Simulation summary

crystal & space group & case & theory & energy relative to the unstrained cell [meV/atom] & mean in-plane stress, positive in tension [GPa] \\
\hline
Cd$_2$ZnTe$_3$ & Cmc2$_1$ & +2% biaxial strain in the (010) plane, other dimensions held & bond-order (force field) & 7.493 & 1.810 \\